compound & symmetry & measured & functional & calculated minimum direct band gap [eV] \\
\hline
CsSb$_4$O$_6$Cl & P6/mmm & - & DFT-HSE06 & 3.93 \\
Ac$_2$BrF$_5$ & P$\bar{3}$ & - & DFT-r2SCAN & 5.88 \\
Ca$_2$ZrS$_4$ & Cmmm & - & DFT-r2SCAN & 1.91 \\
Rb$_4$SiO$_4$ & P4$_2$/nmc & - & DFT-HSE06 & 4.73 \\
SiNI & Pca2$_1$ & - & DFT-HSE06 & 3.56 \\
GaAlSeS$_2$ & R$\bar{3}$m & - & DFT-HSE06 & 2.81 \\
MgPo & F$\bar{4}$3m & - & DFT-HSE06 & 1.88 \\
PbBr$_2$ & P$\bar{3}$m1 & PbBr2 (Pnma): band gap 4.23 eV (from exciton spectrum) & r²SCAN+rVV10 & 2.88 \\
LiBiO2 & P-3m1 & - & DFT-HSE06 & 3.15 \\
RbMgScF$_6$ & F$\bar{4}$3m & - & DFT-HSE06 & 9.23 \\
LiMgPO$_4$ & Cmcm & - & DFT-r2SCAN & 6.45 \\
rhombohedral BiAlO$_3$ & R3c & - & DFT-HSE06 & 4.14 \\
CuAlGeSe$_4$ & I$\bar{4}$ & - & DFT-HSE06 & 2.18 \\
InAlTeO6 & P312 & - & DFT (LDA) & 2.24 \\
Ga$_2$ZrTeO$_8$ & P2 & - & DFT-HSE06 & 3.90 \\
rhombohedral perovskite LaAlO$_3$ & - & band gap 5.6 eV (perovskite) & r²SCAN+rVV10 & 4.39 \\